Relaxed structures from a DFT study of Cu on Zn's site at the Se core of the 30° Shockley partial in ZnSe (F-43m)

They can include metastable forms and reference structures, such as a clean host or a free molecule. Learned potentials proposed many of the starting structures, and made any amorphous part.

The defect in the dipole's cell (CuSe288Zn287, charge +1), relaxed in r2SCAN:
576
Lattice="21.4935 -19.6491 0.9503 20.2659 19.6491 -1.1305 0 0 16.0278" pbc="T T T"
Se 11.005 9.362 -0.541
Zn 27.235 10.258 -0.51
Se 27.232 12.688 -0.467
Se 15.678 6.098 -0.383
Zn 24.953 6.975 -0.406
Se 17.981 9.378 -0.375
Se 24.935 9.414 -0.421
Zn 13.327 10.173 -0.439
Zn 20.295 10.204 -0.37
Se 13.354 12.65 -0.433
Zn 15.684 13.457 -0.358
Zn 22.622 13.495 -0.373
Zn 22.72 3.686 -0.267
Se 22.661 6.132 -0.346
Zn 17.991 6.919 -0.346
Se 20.308 12.659 -0.345
Se 22.655 15.945 -0.3
Zn 18.073 16.758 -0.257
Se 25.246 -0.424 -0.071
Zn 20.605 0.408 -0.088
Zn 27.49 0.465 -0.093
Se 16.165 -3.692 0.138
Zn 18.455 -2.867 0.075
Zn 25.428 -2.883 0.119
Se 30.205 -3.631 0.232
Zn 11.525 -2.856 0.243
Se 13.921 -6.966 0.335
Zn 30.188 -6.136 0.324
Zn 9.282 -6.15 0.555
Se 9.26 -3.727 0.632
Zn 32.557 -2.918 0.578
Se 37.231 -3.725 0.668
Zn 4.705 -2.858 0.778
Se 39.691 -0.429 0.825
Se 4.793 -0.407 0.898
Se 32.771 -0.42 0.864
Zn 37.413 0.414 0.868
Zn 9.445 0.311 1.026
Zn 2.524 0.434 0.974
Se 37.58 2.863 1.065
Zn 5.109 3.687 1.2
Zn 33.081 3.797 1.21
Se 9.827 2.761 1.349
Se 33.065 6.213 1.28
Zn 30.743 0.67 1.408
Zn 7.522 6.879 1.385
Se 30.753 3.035 1.458
Se 12.165 6.041 1.528
Zn 28.409 7.034 1.466
Se 28.406 9.459 1.481
Zn 12.183 3.542 1.58
Se 26.129 6.162 1.594
Zn 14.479 6.883 1.609
Se 14.492 9.358 1.572
Se 21.462 9.393 1.631
Zn 16.811 10.181 1.626
Zn 23.768 10.227 1.589
Se 16.838 12.646 1.645
Se 23.77 12.671 1.62
Zn 26.078 13.508 1.551
Se 16.937 2.846 1.714
Se 23.896 2.858 1.745
Zn 19.239 3.664 1.741
Zn 26.158 3.727 1.665
Se 19.178 6.117 1.663
Zn 21.482 6.943 1.655
Zn 19.16 13.474 1.665
Se 19.211 15.933 1.738
Zn 21.535 16.777 1.721
Se 14.799 -0.424 1.896
Se 21.782 -0.42 1.928
Se 28.708 -0.409 1.936
Zn 17.089 0.395 1.88
Zn 24.061 0.414 1.915
Se 24.245 -16.764 2.112
Zn 19.637 -15.944 2.141
Se 19.629 -3.682 2.089
Se 26.64 -3.677 2.144
Zn 14.959 -2.863 2.116
Zn 21.929 -2.871 2.079
Se 19.701 -13.493 2.213
Se 26.658 -13.501 2.224
Zn 22.024 -12.67 2.193
Se 22.042 -10.214 2.211
Zn 24.364 -9.407 2.226
Se 17.386 -6.947 2.226
Se 24.356 -6.944 2.188
Zn 26.677 -6.153 2.235
Zn 19.692 -6.132 2.175
Zn 28.962 -2.898 2.192
Zn 15.122 -12.641 2.299
Se 29.022 -10.278 2.31
Se 15.104 -10.209 2.334
Zn 17.416 -9.39 2.25
Se 31.355 -6.962 2.347
Zn 12.74 -6.124 2.328
Se 12.68 -3.697 2.253
Zn 31.339 -9.453 2.398
Zn 10.455 -9.379 2.493
Se 10.437 -6.952 2.546
Zn 33.69 -6.187 2.516
Se 33.736 -3.704 2.584
Zn 36.09 -2.906 2.676
Zn 8.119 -2.825 2.653
Se 5.822 -3.709 2.759
Zn 40.863 0.418 2.838
Se 8.223 -0.456 2.934
Se 36.238 -0.437 2.859
Zn 6.01 0.389 2.898
Zn 33.994 0.462 2.89
Se 1.388 -0.413 2.978
Zn 36.477 3.717 3.082
Se 6.26 2.85 3.199
Se 34.151 2.889 3.192
Zn 31.907 7.033 3.3
Zn 8.661 3.505 3.369
Se 8.675 6.026 3.399
Zn 29.552 3.831 3.476
Se 29.588 6.239 3.456
Zn 10.991 6.873 3.511
Se 11.005 9.362 3.465
Zn 27.236 10.264 3.497
Se 27.234 12.695 3.54
Se 13.431 2.805 3.625
Se 15.686 6.107 3.623
Zn 24.952 6.977 3.601
Se 17.987 9.383 3.632
Se 24.936 9.417 3.586
Zn 13.328 10.175 3.567
Zn 20.3 10.209 3.637
Se 13.356 12.652 3.574
Zn 15.687 13.459 3.649
Zn 22.63 13.5 3.635
Se 27.333 2.891 3.673
Zn 15.728 3.645 3.698
Zn 22.718 3.686 3.739
Se 22.661 6.133 3.66
Zn 17.998 6.925 3.66
Se 20.315 12.664 3.663
Se 22.672 15.951 3.711
Se 11.425 -0.5 3.849
Se 20.43 2.854 3.757
Zn 18.079 16.76 3.752
Se 18.294 -0.415 3.902
Se 25.245 -0.425 3.936
Zn 13.643 0.337 3.944
Zn 20.584 0.406 3.905
Zn 27.489 0.466 3.913
Se 20.769 -16.777 4.135
Zn 23.101 -15.945 4.12
Se 16.142 -3.68 4.127
Se 23.119 -3.682 4.096
Zn 18.436 -2.861 4.074
Zn 25.428 -2.884 4.126
Se 23.172 -13.488 4.192
Zn 18.565 -12.664 4.225
Zn 25.504 -12.68 4.222
Se 18.568 -10.216 4.248
Se 25.53 -10.215 4.234
Zn 20.884 -9.4 4.215
Se 20.863 -6.946 4.182
Zn 16.209 -6.123 4.224
Zn 23.176 -6.141 4.184
Se 30.205 -3.63 4.239
Se 16.246 -13.49 4.29
Zn 13.939 -9.384 4.341
Zn 27.864 -9.432 4.296
Se 13.907 -6.95 4.325
Se 27.867 -6.95 4.251
Zn 30.189 -6.135 4.33
Zn 11.554 -2.841 4.306
Se 11.623 -10.191 4.478
Zn 9.278 -6.118 4.571
Se 9.26 -3.7 4.643
Zn 32.556 -2.917 4.584
Se 37.236 -3.723 4.676
Zn 4.725 -2.85 4.786
Se 39.703 -0.428 4.834
Se 4.839 -0.399 4.929
Se 32.768 -0.419 4.869
Zn 37.422 0.414 4.876
Zn 2.562 0.43 4.99
Se 37.584 2.863 5.072
Zn 5.107 3.69 5.189
Zn 33.081 3.799 5.215
Se 33.064 6.215 5.284
Zn 30.741 0.672 5.413
Se 9.891 2.763 5.432
Zn 7.515 6.906 5.37
Se 30.752 3.037 5.463
Se 12.184 6.085 5.537
Zn 28.409 7.035 5.473
Se 28.405 9.46 5.487
Zn 12.205 3.607 5.581
Se 26.129 6.162 5.6
Zn 14.501 6.904 5.614
Se 14.501 9.375 5.58
Se 21.469 9.401 5.639
Zn 16.82 10.191 5.632
Zn 23.775 10.236 5.596
Se 23.782 12.682 5.629
Zn 26.091 13.521 5.557
Se 16.95 2.854 5.722
Zn 19.248 3.674 5.749
Zn 26.157 3.727 5.671
Se 19.185 6.126 5.671
Zn 21.488 6.951 5.662
Se 16.845 12.655 5.653
Zn 19.167 13.481 5.672
Se 19.222 15.939 5.746
Zn 21.548 16.783 5.73
Zn 10.226 0.287 5.766
Se 23.894 2.859 5.751
Se 21.771 -0.417 5.926
Se 28.707 -0.409 5.942
Zn 17.149 0.407 5.907
Zn 24.054 0.414 5.917
Se 14.879 -0.426 5.951
Se 24.249 -16.764 6.118
Zn 19.643 -15.946 6.148
Se 19.622 -3.678 6.086
Zn 14.985 -2.866 6.138
Zn 21.924 -2.868 6.081
Se 19.703 -13.495 6.219
Se 26.658 -13.497 6.226
Zn 22.027 -12.672 6.2
Se 22.044 -10.215 6.217
Zn 24.366 -9.409 6.233
Se 17.38 -6.942 6.224
Se 24.357 -6.945 6.195
Zn 26.678 -6.155 6.242
Zn 19.688 -6.128 6.178
Se 26.641 -3.679 6.151
Zn 28.962 -2.898 6.198
Zn 15.121 -12.636 6.303
Se 29.021 -10.26 6.311
Se 15.1 -10.202 6.334
Zn 17.413 -9.386 6.253
Zn 12.751 -6.15 6.346
Se 12.713 -3.726 6.282
Zn 31.342 -9.45 6.403
Se 31.356 -6.959 6.354
Zn 10.455 -9.381 6.498
Se 10.441 -6.954 6.549
Zn 33.691 -6.185 6.522
Se 33.736 -3.702 6.59
Zn 36.089 -2.905 6.681
Zn 8.162 -2.844 6.691
Se 5.849 -3.688 6.773
Zn 40.88 0.418 6.847
Se 36.235 -0.436 6.861
Zn 6 0.452 6.934
Zn 33.991 0.463 6.894
Se 1.412 -0.408 6.994
Se 8.237 -0.427 7.069
Zn 36.476 3.718 7.086
Se 6.274 2.892 7.198
Se 34.15 2.89 7.196
Zn 31.908 7.03 7.306
Zn 8.667 3.619 7.363
Se 8.67 6.096 7.397
Zn 29.552 3.83 7.483
Se 29.588 6.239 7.462
Zn 11.003 6.889 7.525
Se 11.01 9.375 7.475
Zn 27.239 10.266 7.504
Se 27.241 12.699 7.548
Se 13.448 2.835 7.63
Se 15.693 6.118 7.633
Zn 24.956 6.98 7.608
Se 17.992 9.39 7.639
Se 24.94 9.421 7.593
Zn 13.332 10.181 7.575
Zn 20.305 10.215 7.644
Se 13.358 12.657 7.581
Zn 22.638 13.506 7.642
Se 27.332 2.891 7.679
Zn 15.754 3.66 7.709
Zn 22.723 3.69 7.747
Se 22.664 6.137 7.668
Zn 18.005 6.932 7.669
Se 20.322 12.67 7.67
Zn 15.688 13.462 7.656
Se 22.687 15.958 7.721
Se 20.436 2.858 7.766
Zn 18.076 16.76 7.754
Se 11.485 -0.471 7.913
Se 18.322 -0.414 7.929
Se 25.242 -0.424 7.938
Zn 13.725 0.404 7.949
Zn 20.606 0.411 7.921
Zn 27.486 0.466 7.918
Se 20.775 -16.776 8.143
Zn 23.109 -15.947 8.128
Se 16.163 -3.688 8.143
Se 23.117 -3.68 8.098
Zn 18.454 -2.861 8.086
Zn 25.427 -2.882 8.13
Se 23.176 -13.489 8.2
Zn 18.564 -12.663 8.228
Zn 25.509 -12.685 8.23
Se 25.531 -10.218 8.242
Zn 20.883 -9.398 8.218
Se 20.861 -6.944 8.184
Zn 16.218 -6.13 8.234
Zn 23.174 -6.139 8.188
Se 30.205 -3.63 8.246
Se 16.244 -13.489 8.293
Se 18.567 -10.215 8.251
Zn 27.864 -9.435 8.307
Se 13.918 -6.96 8.342
Se 27.867 -6.951 8.26
Zn 30.189 -6.135 8.337
Zn 11.562 -2.875 8.288
Zn 13.943 -9.393 8.351
Se 11.624 -10.194 8.483
Zn 9.291 -6.139 8.578
Zn 32.556 -2.917 8.591
Se 9.282 -3.712 8.674
Se 37.233 -3.721 8.681
Zn 4.741 -2.84 8.796
Se 39.692 -0.427 8.828
Se 32.768 -0.419 8.875
Zn 37.413 0.416 8.876
Se 4.884 -0.389 8.971
Zn 2.588 0.429 9.012
Se 37.581 2.865 9.077
Zn 9.555 0.312 9.201
Zn 5.117 3.685 9.208
Zn 33.08 3.797 9.221
Se 33.064 6.213 9.29
Zn 30.74 0.67 9.418
Se 9.824 2.782 9.393
Zn 7.516 6.903 9.401
Se 30.751 3.036 9.47
Se 12.169 6.05 9.546
Zn 28.411 7.034 9.48
Se 28.408 9.459 9.493
Zn 12.188 3.552 9.595
Se 26.131 6.163 9.607
Zn 14.484 6.889 9.623
Se 14.494 9.364 9.587
Se 21.47 9.402 9.646
Zn 16.814 10.185 9.639
Zn 23.776 10.237 9.604
Se 23.785 12.683 9.637
Zn 26.096 13.519 9.567
Se 16.954 2.854 9.734
Zn 26.159 3.728 9.678
Se 19.186 6.126 9.68
Zn 21.49 6.952 9.67
Se 16.84 12.649 9.659
Zn 19.161 13.476 9.677
Se 19.211 15.935 9.75
Zn 21.534 16.778 9.729
Se 23.898 2.86 9.759
Zn 19.253 3.674 9.758
Se 21.785 -0.418 9.939
Se 28.705 -0.409 9.947
Zn 17.153 0.408 9.922
Zn 24.065 0.415 9.926
Se 14.876 -0.425 9.97
Se 24.258 -16.765 10.129
Se 19.632 -3.681 10.097
Zn 14.998 -2.87 10.142
Zn 21.932 -2.869 10.09
Zn 19.64 -15.943 10.151
Se 19.701 -13.492 10.224
Se 26.66 -13.5 10.24
Zn 22.024 -12.669 10.203
Se 22.042 -10.213 10.222
Zn 24.364 -9.406 10.238
Se 17.388 -6.949 10.234
Se 24.355 -6.943 10.2
Zn 26.677 -6.152 10.247
Zn 19.694 -6.131 10.186
Se 26.639 -3.676 10.156
Zn 28.961 -2.897 10.205
Zn 15.122 -12.643 10.309
Se 29.02 -10.261 10.326
Se 15.104 -10.21 10.342
Zn 17.417 -9.392 10.26
Se 12.721 -3.716 10.287
Zn 31.341 -9.447 10.413
Se 31.355 -6.957 10.362
Zn 12.756 -6.148 10.354
Zn 10.46 -9.39 10.505
Zn 33.69 -6.184 10.53
Se 10.45 -6.962 10.559
Se 33.735 -3.702 10.597
Zn 8.177 -2.861 10.726
Zn 36.088 -2.904 10.687
Se 5.859 -3.688 10.785
Zn 40.851 0.422 10.841
Se 36.234 -0.436 10.866
Zn 33.99 0.463 10.901
Se 1.375 -0.412 10.975
Zn 6.041 0.421 11.021
Zn 36.475 3.717 11.093
Se 8.321 -0.453 11.177
Se 6.276 2.868 11.218
Se 34.149 2.89 11.204
Zn 31.909 7.025 11.313
Zn 8.681 3.548 11.425
Se 8.672 6.05 11.414
Zn 29.553 3.828 11.49
Se 29.589 6.237 11.469
Zn 10.993 6.877 11.531
Se 11.006 9.365 11.48
Zn 27.239 10.259 11.511
Se 13.434 2.818 11.644
Se 15.685 6.109 11.638
Zn 24.955 6.978 11.615
Se 17.985 9.384 11.646
Se 24.938 9.418 11.6
Zn 13.328 10.174 11.582
Se 13.355 12.651 11.588
Se 27.241 12.691 11.555
Zn 22.626 13.495 11.648
Se 27.333 2.891 11.687
Zn 15.737 3.651 11.714
Se 22.663 6.135 11.675
Zn 17.998 6.926 11.675
Zn 20.299 10.208 11.651
Se 20.312 12.662 11.676
Zn 15.684 13.458 11.662
Se 22.658 15.945 11.722
Se 11.5 -0.52 11.807
Se 20.438 2.856 11.775
Zn 22.724 3.689 11.754
Zn 18.071 16.76 11.76
Se 18.33 -0.418 11.937
Se 25.246 -0.424 11.949
Zn 20.612 0.41 11.928
Zn 27.49 0.465 11.927
Zn 13.706 0.383 11.988
Se 20.768 -16.774 12.147
Zn 23.1 -15.942 12.13
Se 16.168 -3.693 12.148
Se 23.12 -3.682 12.109
Zn 18.458 -2.865 12.094
Zn 25.429 -2.883 12.14
Se 23.17 -13.486 12.204
Zn 18.564 -12.664 12.236
Zn 25.502 -12.678 12.234
Se 25.528 -10.213 12.247
Zn 20.883 -9.399 12.227
Se 20.863 -6.946 12.194
Zn 16.223 -6.135 12.24
Zn 23.176 -6.14 12.197
Se 16.245 -13.49 12.302
Se 18.567 -10.216 12.26
Zn 27.86 -9.426 12.314
Se 13.923 -6.966 12.346
Se 27.865 -6.945 12.266
Zn 30.188 -6.133 12.345
Se 30.205 -3.628 12.253
Zn 11.597 -2.871 12.332
Zn 13.945 -9.399 12.356
Se 11.627 -10.199 12.491
Zn 9.294 -6.162 12.589
Zn 32.556 -2.916 12.599
Se 9.303 -3.736 12.687
Se 37.23 -3.724 12.688
Zn 4.707 -2.863 12.799
Se 39.689 -0.427 12.836
Se 4.771 -0.409 12.935
Se 32.77 -0.419 12.884
Zn 37.41 0.415 12.885
Zn 2.503 0.442 12.993
Se 37.58 2.864 13.085
Zn 5.098 3.693 13.207
Zn 33.081 3.797 13.23
Se 33.064 6.213 13.3
Cu 9.848 -0.027 13.385
Zn 30.742 0.67 13.428
Se 9.854 2.637 13.4
Zn 7.511 6.909 13.392
Se 30.752 3.036 13.478
Se 12.164 6.046 13.549
Zn 28.41 7.03 13.487
Se 28.406 9.454 13.501
Zn 12.134 3.55 13.592
Se 26.129 6.16 13.614
Zn 14.48 6.881 13.629
Se 14.491 9.357 13.593
Zn 16.81 10.18 13.646
Zn 23.77 10.229 13.611
Se 23.772 12.673 13.642
Zn 26.083 13.503 13.571
Se 16.948 2.851 13.738
Zn 26.159 3.725 13.686
Se 19.181 6.123 13.686
Zn 21.485 6.947 13.677
Se 21.464 9.396 13.653
Se 16.836 12.645 13.666
Zn 19.157 13.473 13.684
Zn 21.525 16.778 13.738
Se 23.897 2.858 13.767
Zn 19.247 3.671 13.764
Se 19.204 15.932 13.757
Se 21.783 -0.419 13.95
Zn 17.168 0.409 13.929
Zn 24.063 0.414 13.935
Se 14.902 -0.441 13.965
Se 28.707 -0.409 13.957
Se 24.238 -16.76 14.133
Se 19.631 -3.683 14.108
Zn 21.931 -2.87 14.099
Zn 19.638 -15.943 14.16
Se 19.7 -13.492 14.233
Se 26.653 -13.495 14.239
Zn 22.024 -12.67 14.213
Se 22.042 -10.214 14.231
Zn 24.364 -9.407 14.248
Se 17.387 -6.949 14.244
Se 24.356 -6.944 14.21
Zn 19.693 -6.133 14.195
Se 26.64 -3.678 14.166
Zn 15.005 -2.884 14.152
Zn 28.962 -2.897 14.213
Zn 15.122 -12.641 14.318
Se 29.018 -10.259 14.328
Zn 17.416 -9.392 14.269
Zn 26.677 -6.154 14.258
Se 12.736 -3.746 14.305
Se 15.103 -10.209 14.353
Zn 31.341 -9.451 14.419
Se 31.355 -6.96 14.368
Zn 12.762 -6.17 14.363
Zn 10.46 -9.4 14.514
Zn 33.69 -6.186 14.537
Se 10.453 -6.975 14.569
Se 33.735 -3.703 14.604
Zn 8.127 -2.875 14.695
Zn 36.088 -2.906 14.696
Se 5.822 -3.707 14.781
Se 36.236 -0.437 14.877
Zn 40.844 0.421 14.855
Zn 5.9 0.473 14.923
Zn 33.992 0.462 14.91
Se 1.364 -0.413 14.99
Se 8.137 -0.429 14.951
Zn 36.475 3.717 15.102
Se 6.258 2.891 15.213
Se 34.149 2.889 15.212
Zn 8.682 3.573 15.327
Zn 31.909 7.027 15.324
Se 8.667 6.063 15.401
Zn 29.553 3.828 15.498
Se 29.588 6.237 15.478
Zn 10.994 6.873 15.534
Se 11.332 -0.493 15.646
Se 13.415 2.808 15.63
Se 27.333 2.89 15.695
Zn 15.725 3.636 15.719
Se 20.433 2.854 15.781
Se 18.322 -0.42 15.949
Zn 13.607 0.362 15.88
Zn 23.097 -15.942 16.144
Se 23.12 -3.682 16.117
Se 20.764 -16.775 16.156
Se 23.171 -13.486 16.214
Zn 18.564 -12.664 16.245
Zn 25.506 -12.684 16.245
Zn 20.883 -9.4 16.235
Se 20.862 -6.946 16.203
Zn 23.175 -6.14 16.204
Se 16.244 -13.49 16.31
Se 18.567 -10.216 16.269
Se 25.529 -10.217 16.256
Zn 27.864 -9.437 16.326
Se 27.867 -6.953 16.275
Zn 16.22 -6.133 16.251
Zn 13.944 -9.397 16.369
Se 11.625 -10.198 16.504
